bare Ru(0001), reaction SiH3(NiPr2) → SiH3* + NiPr2* (SiH3(NiPr2) = (diisopropylamino)silane) at a full inhibitor layer of butanethiol (bound by BuSH → C4H9S* + ½ H2; 5.7 per nm²), less one molecule per cell,, 1.57 nm² cell, gas at 10 Pa; transition-state theory on r²SCAN+rVV10 (remark: not checked against measurements; from a constrained structure, not a true saddle; the inhibitors move aside, over an unknown barrier; with estimated vibrations); log₁₀ of the Arrhenius prefactor for the surface reaction starting from the adsorbed state, in s⁻¹, at 250 °C 12.7; log10 k_fwd (k_fwd in s⁻¹, adsorbed reactant) at 250 °C -9.1
a-Al₂O₃ (7.2 OH/nm²), reaction Mo(CO)6 → Mo(CO)5* + CO at a full inhibitor layer of ethanol (bound by EtOH + OH* → C2H5O* + H2O; 5.4 per nm²), supercell area 1.11 nm², p_gas = 10 Pa; transition-state theory on r²SCAN+rVV10 (remark: not checked against measurements; a higher saddle may lie on the way; a surface atom is drawn up, over an unknown barrier; an unconfirmed saddle; one patch of a glass that a learned potential made; the slab has a lower form; with estimated vibrations); log₁₀ of the Arrhenius prefactor for the surface reaction starting from the adsorbed state, in s⁻¹, at 250 °C 12.3; log10 k_fwd (k_fwd in s⁻¹, adsorbed reactant) at 250 °C -15.8
amorphous SiO₂ after drying, with exposed, strained Si and a free OH coverage of 1.4 per nm², reaction SiCl4 → SiCl3* + Cl*, supercell area 1.45 nm², p_gas = 10 Pa; transition-state theory on r²SCAN+rVV10 (remark: this method missed its lab check on sticking probabilities; one patch of a glass that a learned potential made; the slab has a lower form; with estimated vibrations); log₁₀ of the Arrhenius prefactor for the surface reaction starting from the adsorbed state, in s⁻¹, at 250 °C 11.7; log10 k_fwd (k_fwd in s⁻¹, adsorbed reactant) at 250 °C 2.3
clean (111) facet of Cu, reaction SiH(NMe2)3 → SiH(NMe2)2* + NMe2* (SiH(NMe2)3 = tris(dimethylamino)silane), supercell area 0.88 nm², p_gas = 10 Pa; transition-state theory on r²SCAN+rVV10 (remark: this method missed its lab check on sticking probabilities; with estimated vibrations); log₁₀ of the Arrhenius prefactor for the surface reaction starting from the adsorbed state, in s⁻¹, at 250 °C 12.8; log10 k_fwd (k_fwd in s⁻¹, adsorbed reactant) at 250 °C 2.4
a-HfO₂ (6.7 OH/nm²), reaction O-H* + Hf(NMe2)4 → O-Hf(NMe2)3* + HNMe2 (Hf(NMe2)4 = tetrakis(dimethylamido)hafnium) at a full inhibitor layer of CF3COOH (bound by CF3COOH + OH* → C2O2F3* + H2O; 4.2 per nm²), supercell area 1.19 nm², p_gas = 10 Pa; transition-state theory on r²SCAN+rVV10 (remark: not checked against measurements; a surface atom is drawn up, over an unknown barrier; from a constrained structure, not a true saddle; one patch of a glass that a learned potential made; the top may be a constrained point on the way into the layer; with estimated vibrations); log₁₀ of the Arrhenius prefactor for the surface reaction starting from the adsorbed state, in s⁻¹, at 250 °C 7.5
bare W(110), reaction [CHO2]* + HfCp(NMe2)3 → NMe2* + [CHO2]Hf(C5H5)(NMe2)2* (HfCp(NMe2)3 = (cyclopentadienyl)tris(dimethylamido)hafnium) at a full inhibitor layer of HCOOH (bound by HCOOH → CHO2* + ½ H2; 7.4 per nm²), less one molecule per cell,, 1.48 nm² cell, gas at 10 Pa; transition-state theory on r²SCAN+rVV10 (remark: not checked against measurements; an unconfirmed saddle; with estimated vibrations); log₁₀ of the Arrhenius prefactor for the surface reaction starting from the adsorbed state, in s⁻¹, at 250 °C 8.2; log10 k_fwd (k_fwd in s⁻¹, adsorbed reactant) at 250 °C -16.2
bare Mo(110), reaction Mo(CO)6 → Mo(CO)5* + CO* at a full inhibitor layer of methanesulfonic acid (bound by MeSO3H → CH3SO3* + ½ H2; 5.9 per nm²), 1.54 nm² cell, gas at 10 Pa; transition-state theory on r²SCAN+rVV10 (remark: not checked against measurements; from a constrained structure, not a true saddle; the inhibitors move aside, over an unknown barrier; with estimated vibrations); log₁₀ of the Arrhenius prefactor for the surface reaction starting from the adsorbed state, in s⁻¹, at 250 °C 9.0; log10 k_fwd (k_fwd in s⁻¹, adsorbed reactant) at 250 °C -50.1
amorphous Si₃N₄ surface with 4.3 NH₂ and 4.3 NH groups per nm² after MoO₂Br₂ reacts with N-H* to form N-MoO₂Br* and release HBr, reaction MoO2Br* + H2 → MoHOBr(OH)*, supercell area 1.16 nm², p_gas = 10 Pa; transition-state theory on r²SCAN+rVV10 (remark: not checked against measurements; a lower path may exist; its edge-sharing tetrahedra may be unusually reactive; one patch of a glass that a learned potential made; the precursor's own reaction is doubtful; the slab has a lower form; with estimated vibrations); log₁₀ of the Arrhenius prefactor for the surface reaction starting from the adsorbed state, in s⁻¹, at 250 °C 9.9; log10 k_fwd (k_fwd in s⁻¹, adsorbed reactant) at 250 °C -9.0
hydroxylated (1̄11) surface of monoclinic ZrO₂, with 4.5 bridging OH groups per nm², reaction O-H* + butanal → O-(butanal·H)*, supercell area 1.33 nm², p_gas = 10 Pa; transition-state theory on r²SCAN+rVV10 (remark: this method missed its lab check on sticking probabilities; includes a rearrangement of the surface); log₁₀ of the Arrhenius prefactor for the surface reaction starting from the adsorbed state, in s⁻¹, at 250 °C 11.8; log10 k_fwd (k_fwd in s⁻¹, adsorbed reactant) at 250 °C 6.4
bare TiN(100), reaction [C6H6N]* + MoCl5 → Cl* + [C6H6N]MoCl4 at a full inhibitor layer of aniline (bound by aniline → C6H6N* + ½ H2; 4.5 per nm²), 1.78 nm² cell, gas at 10 Pa; transition-state theory on r²SCAN+rVV10 (remark: not checked against measurements; from a constrained structure, not a true saddle; its electronic state is in doubt; other bonds change too; the adsorbed precursor is ionized, so this holds only at about one per cell; the top may be a constrained point on the way into the layer; with estimated vibrations); log₁₀ of the Arrhenius prefactor for the surface reaction starting from the adsorbed state, in s⁻¹, at 400 °C 11.2; log10 k_fwd (k_fwd in s⁻¹, adsorbed reactant) at 400 °C -1.7